DFT results

According to DFT-PBEsol, TlSc4Se3 (space group P6_3/mmc) has an average volume per atom of 21 Å³/atom.
According to DFT-r2SCAN, Cu2ZnGeSe2S2 (space group Pmn2_1) has a largest eigenvalue of κ_lat (r2SCAN, phonon BTE, T = 300 K) of 6.61 W/m-K.
At the DFT-r2SCAN level, Hf3Cu4Si4 (space group Immm) shows a net magnetic moment μ of 0.0 Bohr magnetons per atom.
At the DFT-r2SCAN level, ThAl2 (110) (space group Fd-3m) shows a WF of 3.9 eV.
At the DFT-HSE06 level, Ca5Al2Sb6 (space group Pbam) shows a theoretical band gap Eg of 0.6 eV. In the lab, it shows an optical gap of 0.65 eV (Ca5Ga2As6 type, optical absorption).
At the phonons alone in r²SCAN, at 300 K level, WC-type MoC shows an electron mean free path λ at 300 K (r2SCAN) of 22.5 nm.
According to r²SCAN+rVV10, glaserite K3Na(SO4)2 has a ΔHf of -2.1 eV atom⁻¹.
At the DFT-r2SCAN level, CaCu6Ge2 (space group C2/m) shows a net magnetic moment μ of 0.0 Bohr magnetons per atom.
At the DFT-r2SCAN level, NaCl-type YS shows a width of the transparency window above the lowest plasmon of 0.00 eV, a hyperbolic bandwidth of 0.00 eV, a CIE 1976 a,b chroma of 30, a CIE L* of 91, a CIELAB a* of -5 and a b* (yellowness/blueness) of 29.
At the Boltzmann equation in r²SCAN+rVV10 level, Ag2InGaTe4 (space group I-4) shows a wave-like tunneling fraction of the lattice thermal conductivity at 300 K from the Boltzmann transport equation with r2SCAN of 5.55 %, a κL anisotropy (max/min) at 300 K from the r²SCAN phonon BTE of 1.06, a worst-direction phonon thermal conductivity kph at 300 K (Boltzmann transport, r2SCAN) of 1.42 W/m-K, an average relative linewidth ⟨Γ/ω⟩ at 300 K from the r2SCAN phonon Boltzmann equation of 4.23 % and a mean phonon thermal conductivity κph at 300 K calculated using r2SCAN with van der Waals corrections of 1.47 W/m-K.
At the DFT-HSE06 level, barylite-1O (BaBe2Si2O7) shows a largest principal value of the lattice thermal conductivity tensor at 300 K (HSE06) of 5.23 W/m-K.
According to HSE06, on the structure from r²SCAN, of the electrons alone, at long wavelengths, Sr3Cu2O4Cl2 (space group I4/mmm) has a birefringence of 0.240 and a RI of 2.030.
At the DFT-r2SCAN level, CrPt6Al (space group P4/mmm) shows a ρ of 17.54 g/cc, an energy above the convex hull of competing phases of 17 meV/atom, a cohesive energy per atom of 5.66 eV atom⁻¹ and a DOS at the Fermi level of 1.08 per eV per atom.
At the DFT-r2SCAN level, ScHfZr4Ge4 (space group P4/m) shows a bulk modulus K of 126 GPa.
At the DFT-r2SCAN level, BiMgF6 (space group R-3) (remark: the magnetic order is undecided) shows a maximum magnetic moment on an individual atom of 0.15 Bohr magnetons and a net magnetization of 0.10 T.
According to r²SCAN+rVV10, Sn3Te2Se (space group P-3m1) has a bulk modulus K of 50 GPa.
At the r²SCAN+rVV10 level, the (0001) surface of BiInTe2 (space group R-3m) shows an ionisation energy of 4.3 eV.
According to DFT-HSE06, zircon-type YAsO4 (space group I41/amd) has a theoretical direct band gap of 6.15 eV and a theoretical band gap with SOC of 6.15 eV.
At the DFT-r2SCAN level, NbV2B4 (space group Immm) shows a bulk modulus K of 291 GPa.
At the DFT-HSE06 level, SrCaTi2O6 (space group Cmcm) shows a theoretical direct band gap of 3.62 eV and a theoretical band gap with SOC of 3.59 eV.
According to r²SCAN+U, Bi2CoMnO6 (space group C2/c) has a theoretical direct band gap of 1.42 eV.
According to DFT-PBEsol, ZrTaC2 (space group R-3m) has a ρ of 10.47 g/cc, an energy above the convex hull of competing phases of -18 meV/atom and a DOS at the Fermi level of 0.28 per eV per atom.
At the DFT-r2SCAN level, Mg2MnF6 (space group P-31m) shows an average volume per atom of 11 Å³/atom.
According to DFT-HSE06, InGa2AlO6 (space group C2/c) has a HSE06 lattice thermal conductivity in the a direction at 300 K from the phonon BTE of 9.84 W/m-K, a BTE-calculated LTC along the b axis at 300 K using HSE06 of 11.41 W/m-K, a BTE-predicted c-direction phonon thermal conductivity κph at 300 K in HSE06 of 15.59 W/m-K, a phonon MFP at 50% of cumulative κL at 300 K from the HSE06 Boltzmann transport equation of 109.5 nm, an average lattice thermal conductivity without isotope scattering at 300 K from the Boltzmann transport equation using HSE06 of 12.41 W/m-K and a relative weight of the four-phonon channel in the scattering of phonons that carry heat, from HSE06-based Boltzmann transport at 300 K of 4.0 %.